DFT results

We ran r²SCAN on Sc6GeTe4S (space group C2/m, #12) and found that its lattice constant a is 6.976 Å, its lattice constant b is 12.39 Å, its lattice constant c is 6.973 Å, its density is 5.192 g/cm³, its mean distance to the nearest neighbour is 2.723 Å and its β of the conventional cell is 110.1 °.
We ran r²SCAN on CoPdAu2In (space group P3m1, #156) (+2% uniaxial strain parallel to [0001]) and found that its net magnetic moment is 0.00 μB/atom.
When anatase (TiO2) is calculated with optB88-vdW, the mean electron effective mass is 0.59 m_e. Measurements on it find an electron mass of 1 m_e (anatase, single crystal).
When Co7AgCuSn3 (space group Imm2) is calculated with r²SCAN, the volume is 13.8 Å³/atom.
We ran r²SCAN on GdCdAsO (space group P4/nmm) (-0.8% biaxial strain in the (001) plane) and found that its net magnetic moment is 1.75 μB/atom.
When CuSi (space group P63/mmc) is calculated with HSE06 (remark: doubtful: it includes the strain energy of another functional's geometry), the energy relative to the Immm structure is 419.4 meV/atom.
We ran N12 on RuPN (space group Cm, #8) (remark: doubtful: it includes the strain energy of another functional's geometry) and found that its energy relative to the Pmn21 order is 52.78 meV/atom.
We ran r²SCAN+D3(BJ) on Ga2PAs (space group P4/mmm) (on the lattice of In2PAs) and found that its mean Fermi velocity is 6.676 10⁵ m/s.